First-principles data

aminated (001) surface of monoclinic HfO₂ with bridging NH₂ and OH densities of 3.8 and 3.8 nm⁻², respectively, reaction N-H* + MoO2Cl2 → N-MoO2Cl* + HCl at a full inhibitor layer of aniline (bound by aniline + NH2* → C6H6N* + NH3; 3.8 per nm²), less one molecule per cell,, cell footprint 1.06 nm², gas pressure set to 10 Pa / transition-state theory on optB88-vdW//r2SCAN+rVV10 (remark: not checked against measurements; an unconfirmed saddle; the slab has a lower form; with estimated vibrations) / log10 of the net turnover frequency in s⁻¹ at 250 °C, neglecting competing reactions 3.1 / log10 of the net turnover frequency in s⁻¹ at 400 °C, neglecting competing reactions 2.1 / log10 of the net turnover frequency in s⁻¹ at 550 °C, neglecting competing reactions 1.5
amorphous Al2O3 with 7.2 OH per nm², reaction O-H* + InCp → O-In* + CpH (InCp = (cyclopentadienyl)indium) at a full inhibitor layer of (dimethylamino)trimethylsilane (bound by SiMe3(NMe2) + H* → SiC3H9* + C2H7N; 2.7 per nm²), 1.11 nm² cell, gas at 10 Pa / transition-state theory on HSE06-D3(BJ)//r2SCAN+rVV10 (remark: not checked against measurements; one patch of a glass that a learned potential made; the slab has a lower form; with estimated vibrations) / log10 of the net turnover frequency in s⁻¹ at 150 °C, neglecting competing reactions -3.1 / log10 of the net turnover frequency in s⁻¹ at 250 °C, neglecting competing reactions -2.5 / log10 of the net turnover frequency in s⁻¹ at 350 °C, neglecting competing reactions -2.0
pristine TiN(100), reaction Mo(cht)(CO)3 → C10H7MoO3* + H* (by C-H scission, on the surface's metal atoms; Mo(cht)(CO)3 = tricarbonyl(cycloheptatriene)molybdenum) at a full inhibitor layer of ethanol (bound by EtOH → C2H5O* + ½ H2; 6.7 per nm²), less one molecule per cell,, cell footprint 1.78 nm², gas pressure set to 10 Pa / transition-state theory on optB88-vdW//r2SCAN+rVV10 (remark: not checked against measurements; a product has no bond to the surface, and might desorb; assumes that the H is carried off; with estimated vibrations) / log10 of the net turnover frequency in s⁻¹ at 150 °C, neglecting competing reactions -22.8 / log10 of the net turnover frequency in s⁻¹ at 250 °C, neglecting competing reactions -19.0 / log10 of the net turnover frequency in s⁻¹ at 350 °C, neglecting competing reactions -16.5
amorphous Ta2O5 with 4.7 OH per nm², carrying the product of O-H* + Mo(NMe2)4 → O-Mo(NMe2)3* + HNMe2 (with further changes of bonds), reaction Mo(NMe2)2(NMe2·H)* + H2 → MoH(NMe2)(NMe2·H)* + HNMe2, cell footprint 1.27 nm², gas pressure set to 10 Pa / transition-state theory on optB88-vdW//r2SCAN+rVV10 (remark: not checked against measurements; one patch of a glass that a learned potential made; the precursor's own reaction is doubtful; the slab has a lower form) / log10 of the net turnover frequency in s⁻¹ at 150 °C, neglecting competing reactions -8.1 / log10 of the net turnover frequency in s⁻¹ at 250 °C, neglecting competing reactions -6.1 / log10 of the net turnover frequency in s⁻¹ at 350 °C, neglecting competing reactions -4.7 / log10 of the net turnover frequency in s⁻¹ at 450 °C, neglecting competing reactions -3.7
(110)-oriented W with a (2×1) superstructure of O in threefold hollows (one O per two surface W atoms), reaction MoCl5 → MoCl4* + Cl* at a full inhibitor layer of aniline (bound by aniline → C6H6N* + ½ H2; 3.5 per nm²), less one molecule per cell,, cell footprint 1.70 nm², gas pressure set to 10 Pa / transition-state theory on optB88-vdW//r2SCAN+rVV10 (remark: not checked against measurements; a structure isn't fully relaxed; an unconfirmed saddle; its electronic state is in doubt; the product can fall back, so it assumes a further step that takes 1 s; with estimated vibrations) / log10 of the net turnover frequency in s⁻¹ at 250 °C, neglecting competing reactions -2.2 / log10 of the net turnover frequency in s⁻¹ at 400 °C, neglecting competing reactions -1.7 / log10 of the net turnover frequency in s⁻¹ at 550 °C, neglecting competing reactions -2.4
native oxide of tungsten, modeled as amorphous WO₃ with 4.1 OH per nm², reaction O-[C6H11]* + Ru(EtCp)2 → O-Ru(EtCp)* + [C6H11]EtCp (Ru(EtCp)2 = bis(ethylcyclopentadienyl)ruthenium) at a full inhibitor layer of 3-hexyne (bound by hexyne + H* → C6H11*; 2.7 per nm²), less one molecule per cell,, cell footprint 1.46 nm², gas pressure set to 10 Pa / transition-state theory on r2SCAN+rVV10 (remark: not checked against measurements; from a constrained structure, not a true saddle; one patch of a glass that a learned potential made; the final products' energy is unknown; with estimated vibrations) / log10 of the net turnover frequency in s⁻¹ at 150 °C, neglecting competing reactions -52.8 / log10 of the net turnover frequency in s⁻¹ at 250 °C, neglecting competing reactions -42.9 / log10 of the net turnover frequency in s⁻¹ at 350 °C, neglecting competing reactions -36.2
clean copper (111) surface, reaction [C6H6N]* + RuCpEt(CO)2 → Et* + [C6H6N]Ru(C5H5)(CO)2 (RuCpEt(CO)2 = dicarbonyl(cyclopentadienyl)(ethyl)ruthenium) at a full inhibitor layer of aniline (bound by aniline → C6H6N* + ½ H2; 5.4 per nm²), cell footprint 1.48 nm², gas pressure set to 10 Pa / transition-state theory on r2SCAN+rVV10 (remark: not checked against measurements; a surface atom is drawn up, over an unknown barrier; an inhibitor lifts off the surface, over an unknown barrier; from a constrained structure, not a true saddle; the final products' energy is unknown; with estimated vibrations) / log10 of the net turnover frequency in s⁻¹ at 150 °C, neglecting competing reactions -40.9 / log10 of the net turnover frequency in s⁻¹ at 250 °C, neglecting competing reactions -33.5 / log10 of the net turnover frequency in s⁻¹ at 350 °C, neglecting competing reactions -28.4
a-SiO₂ with an OH site density of 4.1 sites/nm², reaction O-[C5H10F3Si]* + Ru(EtCp)2 → O-Ru(EtCp)* + [C5H10F3Si]EtCp (Ru(EtCp)2 = bis(ethylcyclopentadienyl)ruthenium) at a full inhibitor layer of (dimethylamino)dimethyl(3,3,3-trifluoropropyl)silane (bound by SiMe2(C2H4CF3)(NMe2) + H* → SiC5H10F3* + C2H7N; 2.1 per nm²), less one molecule per cell,, cell footprint 1.45 nm², gas pressure set to 10 Pa / transition-state theory on rev-vdW-DF2//r2SCAN+rVV10 (remark: not checked against measurements; a higher saddle may lie on the way; an unconfirmed saddle; one patch of a glass that a learned potential made; the separated products may be too high; the slab has a lower form; with estimated vibrations) / log10 of the net turnover frequency in s⁻¹ at 150 °C, neglecting competing reactions -36.9 / log10 of the net turnover frequency in s⁻¹ at 250 °C, neglecting competing reactions -30.5 / log10 of the net turnover frequency in s⁻¹ at 350 °C, neglecting competing reactions -26.1
clean ruthenium (0001) surface, reaction Hf(NMe2)4 → Hf(NMe2)3* + NMe2* (Hf(NMe2)4 = tetrakis(dimethylamido)hafnium) at a full inhibitor layer of butyltrihydroxysilane (bound by Si(nBu)(OH)3 → SiC4H11O3* + ½ H2; 5.1 per nm²), cell footprint 1.57 nm², gas pressure set to 10 Pa / transition-state theory on r2SCAN+rVV10 (remark: not checked against measurements; a surface atom is drawn up, over an unknown barrier; from a constrained structure, not a true saddle; includes a rearrangement of the surface; the final products' energy is unknown; the inhibitors move aside, over an unknown barrier; with estimated vibrations) / log10 of the net turnover frequency in s⁻¹ at 150 °C, neglecting competing reactions -76.5 / log10 of the net turnover frequency in s⁻¹ at 250 °C, neglecting competing reactions -63.2 / log10 of the net turnover frequency in s⁻¹ at 350 °C, neglecting competing reactions -54.1
clean molybdenum (110) surface, reaction MoCl5 → MoCl5* (between the inhibitors) at a full inhibitor layer of hexanethiol (bound by HexSH → C6H13S* + ½ H2; 5.9 per nm²), less one molecule per cell,, cell footprint 1.54 nm², gas pressure set to 10 Pa / transition-state theory on r2SCAN+rVV10 (remark: not checked against measurements; from a constrained structure, not a true saddle; the adsorbed precursor is ionized, so this holds only at about one per cell; the inhibitors move aside, over an unknown barrier; the reference layer relaxed to a lower form; the top may be a constrained point on the way into the layer; with estimated vibrations) / log10 of the net turnover frequency in s⁻¹ at 250 °C, neglecting competing reactions 4.1 / log10 of the net turnover frequency in s⁻¹ at 400 °C, neglecting competing reactions 4.1 / log10 of the net turnover frequency in s⁻¹ at 550 °C, neglecting competing reactions 4.0
bare Co(0001), reaction Ru(chd)(CO)3 → Ru(chd)(CO)2* + CO* (Ru(chd)(CO)3 = tricarbonyl(1,3-cyclohexadiene)ruthenium), 0.84 nm² cell, gas at 10 Pa / transition-state theory on rev-vdW-DF2//r2SCAN+rVV10 (remark: this method missed its lab check on sticking probabilities; a lower path may exist; a structure isn't fully relaxed) / log10 of the net turnover frequency in s⁻¹ at 150 °C, neglecting competing reactions 4.2 / log10 of the net turnover frequency in s⁻¹ at 250 °C, neglecting competing reactions 4.1 / log10 of the net turnover frequency in s⁻¹ at 350 °C, neglecting competing reactions 4.1 / log10 of the net turnover frequency in s⁻¹ at 450 °C, neglecting competing reactions 4.1
native cobalt oxide, modelled as wurtzite CoO(0001) with 5.7 bridging OH/nm², reaction O-H* + Mo(NtBu)2(NMe2)2 → O-Mo(NtBu)(NHtBu)(NMe2)2* (Mo(NtBu)2(NMe2)2 = bis(tert-butylimido)bis(dimethylamido)molybdenum), cell footprint 1.40 nm², gas pressure set to 10 Pa / transition-state theory on r2SCAN+rVV10 (remark: this method missed its lab check on sticking probabilities; the product can fall back, so it assumes a further step that takes 1 s; with estimated vibrations) / log10 of the net turnover frequency in s⁻¹ at 150 °C, neglecting competing reactions 3.8 / log10 of the net turnover frequency in s⁻¹ at 250 °C, neglecting competing reactions 1.7 / log10 of the net turnover frequency in s⁻¹ at 350 °C, neglecting competing reactions -1.7 / log10 of the net turnover frequency in s⁻¹ at 450 °C, neglecting competing reactions -4.2
β-Si₃N₄(0001) terminated with 6.0 Cl/nm² and 6.0 NH/nm², reaction Cl* + Hf(NEtMe)4 → NEtMe* + HfCl(NEtMe)3 (Hf(NEtMe)4 = tetrakis(ethylmethylamido)hafnium), cell footprint 1.50 nm², gas pressure set to 10 Pa / transition-state theory on optB88-vdW//r2SCAN+rVV10 (remark: r2SCAN+rVV10 missed its lab check on sticking probabilities) / log10 of the net turnover frequency in s⁻¹ at 150 °C, neglecting competing reactions -25.9 / log10 of the net turnover frequency in s⁻¹ at 250 °C, neglecting competing reactions -22.2 / log10 of the net turnover frequency in s⁻¹ at 350 °C, neglecting competing reactions -19.6 / log10 of the net turnover frequency in s⁻¹ at 450 °C, neglecting competing reactions -17.8
a-MoO₃ with 4.1 OH/nm² (Mo native oxide model), reaction C4H10O3P* + H2 → BuPO3H2 + H* at a full inhibitor layer of butylphosphonic acid (bound by BuPO3H2 + OH* → PC4H10O3* + H2O; 3.4 per nm²), cell footprint 1.46 nm², gas pressure set to 10 Pa / transition-state theory on ωB97M-V//r2SCAN+rVV10 (remark: r2SCAN+rVV10 missed its lab check on layers' densities and losses; an upper limit; from a constrained structure, not a true saddle; one patch of a glass that a learned potential made; the reference surface relaxed to a lower form; with estimated vibrations) / log10 of the net turnover frequency in s⁻¹ at 150 °C, neglecting competing reactions -17.4 / log10 of the net turnover frequency in s⁻¹ at 250 °C, neglecting competing reactions -13.4 / log10 of the net turnover frequency in s⁻¹ at 350 °C, neglecting competing reactions -10.6 / log10 of the net turnover frequency in s⁻¹ at 450 °C, neglecting competing reactions -8.5
wurtzite-phase ZnO(0001) hydroxylated to a coverage of 5.6 bridge-bonded OH per nm², reaction Mo(CO)6 → Mo(CO)5* + CO, cell footprint 1.08 nm², gas pressure set to 10 Pa / transition-state theory on ωB97M-V//r2SCAN+rVV10 (remark: r2SCAN+rVV10 missed its lab check on sticking probabilities; the polar slab has an unscreened field) / log10 of the net turnover frequency in s⁻¹ at 150 °C, neglecting competing reactions -6.0 / log10 of the net turnover frequency in s⁻¹ at 250 °C, neglecting competing reactions -4.8 / log10 of the net turnover frequency in s⁻¹ at 350 °C, neglecting competing reactions -4.0 / log10 of the net turnover frequency in s⁻¹ at 450 °C, neglecting competing reactions -3.4